Computed values

crystal, symmetry, case, method, remark, result
InGaZnO4 in the R3m structure with 11.1% Mn occupancy of the Zn positions (dopant density 1.4×10²¹ cm⁻³), -, "crystal with separate Ga and Zn layers, neutral dopants in a periodic supercell, undoped r2SCAN lattice parameters, without SOC", TASK on r2SCAN geometries, not checked against measurements; the valence band edge is ill-defined, "calculated E − E_VBM of the second-lowest majority-spin impurity band in the gap, band average 1.06 eV; calculated E_min − E_VBM of the second-lowest majority-spin impurity band in the gap 1.00 eV; calculated second-lowest majority-spin in-gap impurity band, top above E_VBM 1.12 eV; filling fraction of the second-lowest in-gap impurity band in the majority-spin channel 100 %; second-lowest majority-spin in-gap impurity-band weight on Mn 65 %; proportion of the second-lowest in-gap impurity band localised on the neighbours of Mn (majority spin) 25 %"
amorphous SiO2 with 4.1 OH groups per square nanometer, -, "reaction O-H* + O-SiF3* → (O)2SiF2* + HF (later ligand exchange; following O-H* + SiF4 → O-SiF3* + HF; the grafted Si is bonded to one O of the surface), 1.45 nm² simulation cell", r2SCAN+rVV10, this method missed its lab check on barriers; a higher saddle may lie on the way; one patch of a glass that a learned potential made, activation energy barrier (Ea) 0.89 eV; reverse reaction barrier relative to the adsorbed product state 0.51 eV
monoclinic Ga2O3, -, "bismuth incorporated on the gallium sublattice (Bi_Ga), Ga sublattice position coordinated by 6 O atoms, mean separation 2.00 Å, total spin magnetization 0 μB (charge state +2), 1 μB (charge state +1)", DD-r2SCAN, -, trap level Et − Ev (2+/+) 2.72 eV; trap depth Ec − Et (2+/+) 2.82 eV
"Si(111), with one H on each top Si atom", -, "F atom (bonded to Ta; F-Ta 1.84 Å) of intact adsorbed TaF5, coverage 0.87 per nm²", PBEsol ΔSCF on r2SCAN+rVV10 geometries, not checked against measurements, F 1s BE shift from the 5-atom average of F bonded to Ta in gas-phase TaF5 -1.59 eV
gas-phase ligand exchange MoO2(acac)2 + BH3 → MoH(O)2(acac) + BH2OC(CH3)(CHC(CH3)(O)), -, acac: acetylacetonate, transition-state theory with Eckart tunneling on ωB97M-V//ωB97X-D3(BJ) (ωB97X-V for some structures), "not checked against measurements; overstated, as the saddle lies below the reactants", high-pressure-limit log₁₀(reaction efficiency per collision) at 100 °C -3.3; high-pressure-limit log₁₀(reaction efficiency per collision) at 200 °C -3.7; high-pressure-limit log₁₀(reaction efficiency per collision) at 300 °C -3.9; high-pressure-limit log₁₀(reaction efficiency per collision) at 400 °C -4.1
reaction CoCp(CO)2* → Co(CO)2* + (Cp)* on Si-terminated CoSi2(111) precovered with 2.0 (Cp) per nm², -, periodic surface cell of 1.49 square nanometres, r2SCAN+rVV10//rev-vdW-DF2, "the same calculation in rev-vdW-DF2 missed its lab check on clean surfaces' barriers; the layer rearranges into a higher form than its reference, and a lower one may exist; the search may have missed a lower arrangement of the layer; any barrier to entering the layer is left out; DFT didn't follow the whole path", apparent activation energy relative to the gas-phase reactant 0.36 eV
amorphous In-Ga-Zn oxide (In:Ga:Zn = 2:1:1), -, "O atom (bonded to 4 In; 2.79 Å from the defect) at an O vacancy with one H 2.6 Å away (charge -1; as H on metal; the missing O was bonded to 2 In and 2 Zn; the metals nearest to the vacant site are Zn at 1.6 Å, In at 1.9 Å, In at 2.1 Å, Zn at 2.5 Å and Zn at 3.5 Å)", LAK on r2SCAN geometries, "such values missed their lab check; a learned potential made the glass; metals trap two of the electrons, and in HSE06 such forms are almost never as stable as charge +1", oxygen-17 quadrupolar coupling C_Q 2.19 MHz
Ir(111) with a terrace O density of 8.8 per nm², -, "etch step *IrO2 + *O → IrO3(g) (the Ir is an adatom, and takes O from the terrace), in-plane supercell area: 1.02 nm2", r2SCAN+rVV10, its electronic state is in doubt, transition-state Bader charge of the reacting O atom -0.76 e
an extra In atom in amorphous Ru46W28N26, -, "relaxed from the largest voids, mean over sites", RPBE on r2SCAN geometries, the same calculation in r2SCAN missed its lab check; a learned potential made the glass; other atoms move most in some hops; single hops understate the barrier to diffusion, lowest single-hop migration barrier 1.97 eV
Nb(N(CH3)2)4(SiH3) + SiH3N(CH3)2 product channel of the gas-phase Nb(N(CH3)2)5 + Si2H6 reaction, -, -, PW6B95-D3(BJ)//ωB97X-D3(BJ), not checked against measurements, ΔH‡(298 K) relative to separated reactants on the singlet surface 80.3 kJ/mol
amorphous In-Zn-O with In:Zn = 1:3, -, "O atom (bonded to 1 In and 3 Zn; to 1 In and 2 Zn without the defect; 2.96 Å from the defect) at an O vacancy holding one H (charge +1; as H on metal; the missing O was bonded to 4 Zn; nearest metals Zn at 1.9 Å, Zn at 2.0 Å, Zn at 2.0 Å, Zn at 3.0 Å and Zn at 3.5 Å)", r2SCAN, "not checked against measurements; a learned potential made the glass; without the cell's charged background, about 0.2 eV higher per unit of positive charge; with the core hole its sign may differ", "initial-state chemical shift of the O 1s binding energy from its mean in the defect-free film 0.06 eV; O 1s binding energy shift in the initial-state approximation, relative to the same atom without the defect 0.30 eV"
NbSi2, P6_222, "hydrogen diffusing interstitially, without tunneling correction, fastest diffusion direction [001]", r2SCAN + harmonic transition-state theory, not checked against measurements, "log10 of the diffusion coefficient in m²/s at 100 °C -12.6; log10 of the diffusion coefficient in m²/s at 400 °C -9.5; log10 of the diffusion coefficient in m²/s at 800 °C -8.0; effective activation energy of diffusivity, −kB d(ln D)/d(1/T), at 400 °C 0.53 eV; log₁₀ of the diffusivity prefactor in m²/s at 400 °C -5.5"
"amorphous mixed oxide of indium, gallium and zinc in the atomic proportions 2:1:3", -, "O atom (of a hydroxyl; neighbours In at 2.12 Å (which has 5 O), Zn at 2.24 Å (5 O), In at 2.28 Å (6 O); H at 1.009 Å; 1.01 Å from the defect) at interstitial H (charge +1; as a hydroxyl; nearest metals Zn at 2.5 Å, In at 2.7 Å, In at 2.7 Å, In at 2.7 Å and Zn at 2.9 Å)", LAK with a full core hole on r2SCAN geometries, such values missed their lab check; a learned potential made the glass; includes a lasting rearrangement of the glass, change in oxygen K-edge X-ray absorption onset energy from that of the same atom without the defect 1.84 eV; centre-of-gravity shift of the O K-edge absorption spectrum with respect to the same atom in the defect-free cell 1.26 eV
"hydroxylated α-Al2O3(0001), with 15.3 bridging OH per nm²", -, "reaction O-H* + GeH4 → O-GeH3* + H2 (first ligand exchange), 1.37 nm² cell", r2SCAN+rVV10, -, change in zero-point energy from the adsorbed initial state to the transition state -0.06 eV; ZPE contribution to the barrier height measured from the separated reactants -0.03 eV; ZPE correction to E_ads (before reaction) 0.03 eV; zero-point energy correction to the reaction energy (separated reactants to separated products) -0.16 eV
hydrolysis of the Si-Si bond in SiF3-SiH(SiH3)2 (a cluster model of silicon) in aqueous solution, -, "model with 3 extra explicit waters, reacting associatively in pure water", PBE0-D3(BJ)/SMD//B3LYP-D4, this method missed its lab check; the change with temperature is unreliable, common logarithm of the transition-state theory (TST) rate per bond per second in pure water at 80 °C 0.6; common logarithm of the transition-state theory (TST) rate per bond per second in pure water at 160 °C 1.3
gas-phase dissociation WO2(NEt2)2⁻ → WO2(NEt2) + NEt2⁻, -, -, ωB97M-V//ωB97X-D3(BJ), not checked against measurements, dissociation energy at 0 K 3.79 eV